First-principles data

[MS2] calcium titanate-type MgAl2O4, tellurium-for-aluminum substitution, 1 in 12 (remark: doubtful: it includes the strain energy of another functional's geometry): substitutional energy = 9.82 eV